Computed values

We ran r2SCAN+rVV10 on the etch step CF4(g) → CF3 (on 1 Ru) + F (on 1 Ru), where the CF3 is held only through its F, with no bond from its C to the surface (CF4 breaking its C-F bond) on bare RuO$_{2}$(110) surface (cell area 1.18 nm²) (remark: r2SCAN+rVV10's magnetism here may be an artefact) and found that its F-C distance at the transition state (a bond that the reaction breaks) is 2.04 Å and its lower bound on the transition state's imaginary frequency is 231 cm-1.